Computed values

crystal, symmetry, case, theory, remark, result
"SiHCl3(ads) on (Co,Si)-terminated CoSi(100) with CH2CHCH2(ads) already present at 3.4 nm⁻²", -, surface cell area 1.17 nm², rev-vdW-DF2, "this method missed its lab check on clean surfaces; the layer rearranges into a higher form than its reference, and a lower one may exist", adsorption energy (negative if bound) -0.88 eV
O_i near the a-ZrO2/a-Al2O3 interface, -, "3.2 Å from interface 2 in a-ZrO2, bonded to 2 O for q = +2 and to 3 Zr for q = -2", TASK, one site in one model; the same calculation in HSE06 missed its lab check, transition level above valence band of amorphous ZrO2 (0/-2) 1.10 eV
Mo(110) with no preadsorbed species, -, "band of the C-H stretch of CH3 bonded to three Mo (the 3rd highest in wavenumber of 3 such; one mode per cell) at the reacting site after the step InMe3 → InMe2* + Me*, cell area 1.1 nm²", rev-vdW-DF2, not checked against measurements; the product may have lower forms, "infrared intensity (per cell, field normal to the surface) 0.9 km/mol"
interstitial boron just below the rhodium (100) surface, -, "1.7 boron atoms per nm², in the most stable of the sites lying 2.15 to 4.3 Å under the surface", rev-vdW-DF2, this method missed its lab check on pure metals, "absorption energy (B taken from gaseous BH3 minus 3/2 H2, negative if exothermic) -1.26 eV; energy relative to B on the surface 1.07 eV"
interstitial Mo atom in densified a-SiO2, -, "charge state q = 0, lowest-energy site per supercell, averaged over supercells", HSE06 on r²SCAN geometries, not checked against measurements; the glass is a bond-switching model, solution energy (against a free Mo atom) -0.71 eV
Pt(111) with adsorbed CH2NN, -, -, r²SCAN+rVV10//rev-vdW-DF2, the same calculation in rev-vdW-DF2 missed its lab check, "formation energy (against CH4(g), NH3(g) and H2(g)) 3.23 eV"
lone Fe adatom at a square-microfaceted A step on Pd(111), -, -, transition-state theory on PBEsol, "the same calculation in r2SCAN+rVV10 missed its lab check on barriers; the adatom is metastable, as it's lower once it enters or rearranges the surface", rate per path of hopping on the terrace (25 °C) 1.5e+10 s⁻¹; rate per path of hopping on the terrace (100 °C) 4.4e+10 s⁻¹; rate per path of hopping on the terrace (250 °C) 1.5e+11 s⁻¹
gas-phase dissociative electron attachment e⁻ + Cu(acac)(PMe3) → Cu(PMe3)⁻ (as loosely held pieces) + acac, -, acac: acetylacetonato, ωB97M-V//ωB97X-D3(BJ), not checked against measurements, thermochemical threshold energy at 0 K 3.79 eV
"the aqueous conversion of [Bi(C2H3O2)2(H2O)5]⁺ (distorted dodecahedral, singlet, ligand bound by 3 carboxyl O) to [Bi(C2H3O2)2(H2O)3]⁺ (capped trigonal prismatic, singlet, ligand bound by 4 carboxyl O)", -, "balanced by liquid water; ligand, in any protonation state: acetate", LC-ωPBE-D3(BJ)/SMD//B3LYP-D4 with no outer waters, not checked against measurements, standard Gibbs energy change at 25 °C -24.3 kJ/mol
(0001) face of beta-Si3N4 carrying 6.0 OH sites and 6.0 NH sites per nm², -, "band of the O-H stretch of OH bonded to Si (one mode per cell) at the reacting site after the step O-H* + HfCl4 → O-HfCl3* + HCl, cell area 1.5 nm²", rev-vdW-DF2, not checked against measurements; the product may have lower forms, "infrared intensity (per cell, field normal to the surface) 35 km/mol"
3C-gallium phosphide, -, "vacancy-N pair (V(P)–N(P)), charge +3, Cs symmetry, local vibrational mode: the 3rd highest of 3", r2SCAN meta-GGA, -, share of the mode's kinetic energy (on the defect's N) 0.83; angle of the motion from a ⟨111⟩ direction (for the defect's N) 1 degrees
Mo substituting for Ni at the (101) twin boundary in MnP-type NiSi, -, one solute atom per 1.01 nm², DFT (PBEsol), not checked against measurements, segregation energy from a substitutional site in bulk NiSi (negative if bound) (most stable site) -0.12 eV
α-PbO2-type TiO2 with 2 W for Ti and 1 Ti vacancy in 16 formula units, -, "lowest arrangement found, stress-free", DFT (PBEsol), the same calculation in r2SCAN+rVV10 missed its lab check; these methods wrongly put other TiO2 phases below rutile; the α-PbO2-type cell's phonons weren't tested, energy relative to the rutile phase 7.8 meV per formula unit
amorphous In-Ga oxide (In:Ga = 1:1), -, "In atom (bonded to 6 O at 2.06 to 2.49 Å), defect-free, quenched sample 7", HSE06 on r²SCAN geometries, "such values missed their lab check, which had only other elements; a learned potential made the glass", quadrupole coupling C_Q of ¹¹⁵In 358 MHz
wurtzite Al0.75Sc0.25N with Ca on 8.33% of the cation sites and Hf on 8.33% of the cation sites, -, "stress-free, one quasi-random Al28Sc12Hf4Ca4N48 cell, uniform polarization reversal through the layered hexagonal structure", HSE06 on r²SCAN+rVV10 geometries, -, computed band gap (at the transition state) 2.64 eV
"initially bare cubic TaN(100), after adsorbing 10.4 O per nm²", -, "removal of one surface atom as Ta(g), 0.77 nm² cell", RPBE//r²SCAN+rVV10, "not checked against measurements; a lower structure may exist; a rebuilt layer, which a real surface needn't reach; an upper bound; r2SCAN+rVV10's magnetism here may be an artefact; the slab may be too thin; the starting surface has a lower form", "removal energy (at the easiest site found, with any ligands taken from the surface) 8.79 eV"
substitutional Hf on an Ga site near the amorphous HfO2/amorphous InGa3Zn2O8 interface, -, "layer: amorphous InGa3Zn2O8, distance from interface 1: 1.3 Å, bonded atoms: 5 O", HISS, one site in one model; shallow levels aren't counted; includes a wider rearrangement of the stack, stable charge across the gap of amorphous InGa3Zn2O8 1 e
rock-salt CaO with 2 Mg for Ca in 16 formula units, -, "one quasi-random cell, stress-free, space group Fmmm, pseudocubic axes a ≤ b ≤ c, single domain at 0 K and fixed strain", DFT-LDA, the same calculation in r2SCAN+rVV10 missed its lab check, mean static permittivity 16.8; static permittivity along a 16.7; static permittivity along b 16.8; static permittivity along c 16.8
gaseous Te(OH), -, name: hydroxotellurium, G0W0@ωB97X-D3(BJ)//ωB97X-D3(BJ), not checked against measurements, "binding energy of occupied level 1 (counted from the highest, with levels of like energy grouped) 8.4 eV; binding energy of occupied level 2 (counted from the highest, with levels of like energy grouped) 8.7 eV; binding energy of occupied level 3 (counted from the highest, with levels of like energy grouped) 9.3 eV; binding energy of occupied level 4 (counted from the highest, with levels of like energy grouped) 12.3 eV; binding energy of occupied level 5 (counted from the highest, with levels of like energy grouped) 13.1 eV; binding energy of occupied level 6 (counted from the highest, with levels of like energy grouped) 16.1 eV"
h-boron nitride, -, "O-O pair (O(N)–O(N)), at the measured lattice, charge -1, spin 1/2, about C1 symmetry, nucleus: B with 1 O at 1.41 Å, 1 N at 1.58 Å and 1 B at 1.63 Å, with the most spin", PBEsol on HSE06 geometries, "the sign means little, as η is near 1", quadrupole coupling eQVzz/h of ¹¹B 2.33 MHz
Zn4SeS3, P-43m, "interstitial Si, an ordered alloy, in the growth that favours it most, with chemical potentials relative to the elements of 0 eV for Si", r²SCAN with HSE06 band edges, a lower state may be missing; an unsure finite-size correction; the guest may have taken a host atom's site; not checked against measurements, formation energy with Fermi level at valence band top (charge +4) -0.61 eV
amorphous HfO2 with a surface fluorine density of 6.7 nm⁻², -, "C atom (bonded to 2 H, C and Zn, and to Hf of the surface) of intact adsorbed ZnEt2, 0.84 nm⁻² coverage", PBEsol ΔSCF on r²SCAN+rVV10 geometries, "not checked against measurements; one small patch, and a learned potential made the glass; the surface is metastable, as it has a lower form; a bond of the surface opens", "core-level C 1s binding-energy shift (relative to C bonded to 2 H, C and Zn in gaseous ZnEt2) 0.01 eV"
α-cristobalite SiO2(101) with 4.9 single silanols per nm², -, "band of the rock of CH3 bonded to Si (the highest in wavenumber of 3 such; 3 modes per cell) at the reacting site before the step O-SiMe3* + SiH(NMe2)3 → O-SiH(NMe2)2* + SiMe3(NMe2) (earlier: SiMe3(NMe2) binds at O-H and loses NMe2 as HNMe2), 1.6 nm² cell", r²SCAN+rVV10, -, share of the named motion in the band 71 %
a-In–Ga–Zn–O with cation ratio In:Ga:Zn = 2:1:3, -, "O atom (bonded to 1 In, 1 Ga and 1 Zn; 3.53 Å from the defect) at an O vacancy (charge +2; the missing O was bonded to 3 In and 1 Zn; nearest metals In at 2.1 Å, In at 2.4 Å, In at 2.7 Å, Zn at 2.8 Å and Zn at 3.4 Å)", HSE06 on r²SCAN geometries, "such values missed their lab check; a learned potential made the glass; includes a lasting rearrangement of the glass; the sign means little, as η is near 1", quadrupole coupling C_Q of ¹⁷O 5.53 MHz